DFT results

| Crystal | Symmetry | System | Functional | Remark | Mean Fermi velocity [×10⁵ m/s] |
|---|---|---|---|---|---|
| Heusler YPd2Pb | - | r2SCAN structure | r²SCAN + spin-orbit coupling | the lattice has imaginary phonons at 295 K in one or more functionals | 6.31 |
| RhSn2 | I4/mcm | r2SCAN structure | GGA-PBEsol | - | 7.39 |
| Y5Ge4 | Cmce | r2SCAN structure, axes b < c < a | r²SCAN | - | 3.53 |
| LuPd2Ge | Pnma | r2SCAN structure, axes c < b < a | r²SCAN + spin-orbit coupling | - | 4.10 |
| YRhGa | Pnma | r2SCAN structure, axes b < a < c | LAK | - | 4.57 |
| Ca2Pd3Ge | R-3m | r2SCAN structure | r²SCAN | - | 7.27 |
| YAl | Pm-3m | r2SCAN structure | GGA-PBEsol | - | 6.17 |
| Ba2Nb5O9 | P4/mmm | r2SCAN structure | r²SCAN + spin-orbit coupling | - | 5.84 |
| YTe3 | Cmcm | r2SCAN structure, axes a < c < b | r²SCAN + spin-orbit coupling | without dispersion, so weakly bound layers or chains may lie too far apart | 14.6 |
| Y3Ge4 | Cmcm | r2SCAN structure, axes a < b < c | HSE | - | 6.33 |
| RbTe6 | C2/c | r2SCAN structure, axes b < a < c | r²SCAN + spin-orbit coupling | without dispersion, so weakly bound layers or chains may lie too far apart | 12.6 |
| Ta5Ni4P4 | I4/m | r2SCAN structure | HSE | - | 4.12 |
| ZrNiGa | P-62m | r2SCAN structure | LAK | - | 4.50 |
| Al | - | r2SCAN structure | GGA-PBEsol | - | 15.9 |
| Ba3Ir4Ge16 | I4/mmm | r2SCAN structure | GGA-PBEsol | - | 3.75 |
| α-TiAu | - | r2SCAN structure | HSE | - | 5.83 |
| NaPd3H2 | Cmmm | r2SCAN structure, axes c < a < b | LAK | - | 6.57 |
| D022 Al3V | I4/mmm | r2SCAN structure | HSE | its Fermi surface is small, so slight doping could change this greatly | 3.44 |
| Sr7Au3 | P63mc | r2SCAN structure | r²SCAN + spin-orbit coupling | - | 2.51 |
| LaNiSi | I41md | r2SCAN structure | LAK | - | 3.20 |
| CaNiIn4 | Cmcm | r2SCAN structure, axes a < c < b | r²SCAN + spin-orbit coupling | - | 8.41 |
| La3In4Ge | I4/mcm | r2SCAN structure | r²SCAN + spin-orbit coupling | - | 2.93 |
| Y2Rh3Sn5 | Cmc21 | r2SCAN structure, axes a < c < b | r²SCAN | - | 4.82 |
| Pd7Se2 | P21/c | r2SCAN structure, axes b < a < c | HSE | - | 3.96 |
| WC-type NbN | - | r2SCAN structure | GGA-PBEsol | - | 3.16 |
| NiAs-type NiBi | - | r2SCAN structure | r²SCAN | - | 7.59 |
| rock-salt ZrAs | - | r2SCAN structure | HSE | the lattice has imaginary phonons at 295 K in one or more functionals | 9.03 |
| Sc5Pd4Si6 | Immm | r2SCAN structure, axes a < b < c | r²SCAN + spin-orbit coupling | - | 3.61 |
| Nb3Ni2Si | Fd-3m | r2SCAN structure | r²SCAN | - | 1.53 |
| CaPdSn2 | Cmcm | r2SCAN structure, axes a < c < b | r²SCAN + spin-orbit coupling | - | 8.10 |
| Y5Ir3 | P63/mcm | r2SCAN structure | HSE | the structure isn't fully relaxed | 3.49 |
| SrNi3Ge2 | P63/mmc | r2SCAN structure | r²SCAN | - | 6.33 |